Calculated properties

1. indium metal in I4/mmm, under biaxial strain of +1.5% in the (110) plane: PET-OMAD-S (machine-learned potential) (remark: doubtful) energy relative to the unstrained structure 0.217 meV per atom, mean in-plane stress σ_∥ (positive = tensile) 0.100 GPa
2. rock-salt YSe in Fm-3m, +1% biaxial strain in the (001) plane: PET-MAD-S 1.6 (machine-learned potential) energy relative to the unstrained structure 2.960 meV per atom, mean in-plane stress σ_∥ (positive = tensile) 1.930 GPa